Compound, Symmetry, Case, Method, Bond length H-O (at the defect) [Å], Distance H···O (to the nearest acceptor that the defect's H faces) [Å]
ordered Hf0.5Zr0.5O2, Pc, "nearest-neighbor Ga_Hf–H_i pair, polar orthorhombic phase, Hf and Zr in alternate (001) planes, charge 0, C1 symmetry", PBEsol at r2SCAN's lattice, 0.999, 1.788